Q: What does PET-MAD-S 1.6 (machine-learned potential) give for a Ga-for-Zn substitution in stannite ZnCu$_{2}$GeSe$_{4}$ (substituted fraction x = 1/4)?
A: The substitution energy is 0.61 eV.

Task: estimate the rVV10 result for a Sn-for-Bi substitution in BiGaNi$_{5}$ (P4/mmm) (substituted fraction x = 1/4) (remark: doubtful: it includes the strain energy of another functional's geometry).
Answer: substitution energy -0.69 eV

Task: estimate the r²SCAN result for a Pb-for-Sb substitution in Sc$_{4}$CSb$_{2}$ (I4/mmm) (substituted fraction x = 1/10).
Answer: substitution energy 0.74 eV

Q: What does r²SCAN give for an Ag-for-Mn substitution in HfMnMgSe$_{4}$ (Imma) (substituted fraction x = 1/4)?
A: The substitution energy is 2.04 eV.

Q: What does PET-OMat-S (machine-learned potential) give for an Ir-for-Co substitution in AlCoRuTa (F$\bar{4}$3m) (substituted fraction x = 1/8)?
A: The substitution energy is -0.64 eV.

Q: What does MS1 give for a Cd-for-Mg substitution (next to 4 In and 8 Mg) in AlInMg$_{6}$ (P4/mmm) (substituted fraction x = 1/24) (remark: doubtful: it includes the strain energy of another functional's geometry)?
A: The substitution energy is -0.11 eV.

Q: What does PBEsol+D3 give for Al substituting for Ge in Cd2GeAs4 (Pnma) (1 in 4) (remark: doubtful: it includes the strain energy of another functional's geometry)?
A: The substitution energy is -0.28 eV.

Task: estimate the vdW-DF2 result for a Ru-for-Ir substitution in Al$_{4}$GaIr (Fddd) (substituted fraction x = 1/4) (remark: doubtful: it includes the strain energy of another functional's geometry).
Answer: substitution energy 1.30 eV

Q: What does AM05 give for a Ge-for-Pb substitution in pyrite-type PbO$_{2}$ (Pa$\bar{3}$) (substituted fraction x = 1/16) (remark: doubtful: it includes the strain energy of another functional's geometry)?
A: The substitution energy is -1.60 eV.

Q: What does r²SCAN give for a B-for-C substitution (next to 3 Hf, 1 Nb and 2 V) in NbHf$_{2}$VC$_{4}$ (P$\bar{1}$) (substituted fraction x = 1/16)?
A: The substitution energy is 0.57 eV.

Task: estimate the r²SCAN+SOC result for In substituting for Ga in MgPt5Ga (P4/mmm) (1 in 4).
Answer: substitution energy 0.89 eV

Task: estimate the LAK result for a Sn-for-Si substitution in TaSi$_{2}$ (P3$_{1}$12) (substituted fraction x = 1/18) (remark: doubtful: it includes the strain energy of another functional's geometry).
Answer: substitution energy 1.97 eV

Q: What does MACE-MPA-0 (machine-learned potential) give for a Ti-for-Sc substitution in In$_{2}$ScN$_{3}$ (P$\bar{3}$m1) (substituted fraction x = 1/4)?
A: The substitution energy is 1.02 eV.

Task: estimate the vdW-DF3-opt2 result for a Hf-for-Ta substitution in Ga$_{2}$CuTa (P4/mmm) (substituted fraction x = 1/8) (remark: doubtful: it includes the strain energy of another functional's geometry).
Answer: substitution energy -0.97 eV

Task: estimate the GGA-PBEsol result for an Ag-for-Ni substitution (next to 4 Co and 8 Ni) in CuNi$_{6}$Co (P4/mmm) (substituted fraction x = 1/24).
Answer: substitution energy 1.33 eV

Q: What does r²SCAN give for a P-for-S substitution (2-fold site) in ZrTl$_{4}$S$_{4}$ (C2/m) (substituted fraction x = 1/12) (remark: doubtful: it includes the strain energy of another functional's geometry)?
A: The substitution energy is 2.57 eV.

Q: What does DFT-LDA give for P substituting for C (3-fold site) in Y2Cr2C3 (C2/m) (1 in 12) (remark: doubtful: it includes the strain energy of another functional's geometry)?
A: The substitution energy is -0.83 eV.

Task: estimate the r²SCAN result for a Hg-for-Cd substitution in wurtzite CdTe (substituted fraction x = 1/18).
Answer: substitution energy 0.78 eV

Q: What does vdW-DF-cx give for W substituting for Cr in VCr4Al (F-43m) (1 in 16) (remark: doubtful: it includes the strain energy of another functional's geometry)?
A: The substitution energy is 0.79 eV.

Task: estimate the BEEF-vdW result for an Al-for-Si substitution in Pu$_{3}$Si$_{2}$ (P4/mbm) (substituted fraction x = 1/12) (remark: doubtful: it includes the strain energy of another functional's geometry).
Answer: substitution energy 1.16 eV

Task: estimate the GGA-PBEsol result for a Se-for-N substitution in MgCN$_{2}$ (R$\bar{3}$m) (substituted fraction x = 1/32).
Answer: substitution energy 5.16 eV

Task: estimate the HSE result for Bi substituting for Te (site 2 of 6) in CsSiTe3 (Cc) (1 in 24).
Answer: substitution energy 0.78 eV

Q: What does GAM give for a Bi-for-Mn substitution in MnCuTlSe$_{2}$ (I$\bar{4}$m2) (substituted fraction x = 1/5) (remark: not the ground state; doubtful: it includes the strain energy of another functional's geometry)?
A: The substitution energy is 1.81 eV.

Task: estimate the HSE result for a Lu-for-vanadium substitution (12-fold site) in V$_{5}$Se$_{4}$ (I4/m) (substituted fraction x = 1/15) (remark: doubtful: it includes the strain energy of another functional's geometry).
Answer: substitution energy 1.40 eV